Computed values

With MACE-MPA-0 (machine-learned potential), we obtain for the (010) surface of lanthanum copper oxide La<sub>2</sub>Cu<sub>2</sub>O<sub>5</sub> [Pbam, no. 55] (10.4 Å film) a surface energy of 0.48 J/m².

Calculations on a P substitutional on As (P<sub>As</sub>) (9-fold site) in calcium palladium arsenide CaPd<sub>6</sub>As<sub>4</sub> [P-6m2, no. 187] (1 in 12) with HSE06 yield a density of states within about 0.4 eV of the Fermi level of 0.396 states/eV per atom.

Calculations on a neutral N-site vacancy (V<sub>N</sub>) (site 1 of 2) in scandium nitride Sc<sub>2</sub>N [R-3m, no. 166] (24-atom cell) with PBEsol yield a density of states within about 0.4 eV of the Fermi level of 0.929 states/eV per atom.

Calculations on the (110) surface of Ba<sub>4</sub>PtAg<sub>2</sub> intermetallic [C2/m, no. 12] (4.5 Å film) with PBEsol yield a surface energy of 0.57 J/m².

With PBEsol+DMFT, we obtain for the (11-20) surface of MnFePdNi intermetallic [P3m1, no. 156] (3.8 Å film) a calculated band gap of 0.00 eV.

Calculations on a 2D sheet of magnesium bismuth telluride MgBi<sub>2</sub>Te<sub>4</sub> with HSE06 yield a calculated widest gap near the Fermi level of 1.585 eV and a calculated gap between filled and empty levels of 1.585 eV.

Calculations on the silver copper gallium sulfide AgCu<sub>2</sub>GaS<sub>4</sub> [Pmn2<sub>1</sub>, no. 31] with HSE06 yield a density of states within about 0.4 eV of the Fermi level of 0.520 states/eV per atom.

With HSEsol, we obtain for the (110) surface of Fe<sub>6</sub>PtPdNi<sub>2</sub> intermetallic [P4mm, no. 99] (3.7 Å film) a density of states within about 0.2 eV of the Fermi level of 0.303 states/eV per atom, a spin polarisation near the Fermi level of -28.98 % and a largest spin moment on one atom of 3.549 μB.